Calculated properties

[GGA-PBEsol] Sc2TiPt3 [Immm]: lowest ω_opt(Γ) (< 0 if imaginary) = 69.69 cm^-1
[r²SCAN] ScZr4Zn [Cmmm]: lowest ω_opt(Γ) (< 0 if imaginary) = 77.02 cm^-1
[MACE-MPA-0 (machine-learned potential)] BeZn2SeTe2 [P6_3mc]: lowest ω_opt(Γ) (< 0 if imaginary) = 26.76 cm^-1
[PET-OMat-S (machine-learned potential)] TiIrCoGe [I-4m2], -1% uniaxial strain along [001]: lowest ω_opt(Γ) (< 0 if imaginary) = 108.2 cm^-1